Within ωB97X-D3(BJ), gaseous TeCl(NMe2)⁺ (doublet, cation of: chloro(dimethylamido)tellurium) is found to have a distance between Te and Cl of 2.258 angstrom, a distance between Te and N of 1.948 angstrom and a Cl-Te-N bond angle of 99 °.
gaseous TeCl(NHMe)⁻ (doublet, anion of: chloro(methylamido)tellurium) was studied in ωB97X-D3(BJ), where its distance between Te and Cl equals 2.803 angstrom, its distance between Te and N equals 2.068 angstrom and its Cl-Te-N bond angle equals 163 °.